Simulation summary

thermal ALD-Ir on Ir(111) (precursor: Ir(MeCp)(chd), reactant: H2O), doses: 10 Pa for 2 s then 100 Pa for 10 s, with 5 s purges, chd: 1,3-cyclohexadiene by a mean-field microkinetic model on RPBE//rev-vdW-DF2 (worse than guessing on published processes) (remark: this model missed its lab check; the model has no sink for the precursor's carbon, so any that stays limits growth; no growth of Ir; that may be false, as this functional puts deposition too far uphill) -> net areal density of Ir atoms added per cycle at 100 °C 0.00 atoms/nm², net areal density of Ir atoms added per cycle at 200 °C 0.00 atoms/nm², net areal density of Ir atoms added per cycle at 300 °C 0.00 atoms/nm², net areal density of Ir atoms added per cycle at 400 °C 0.00 atoms/nm²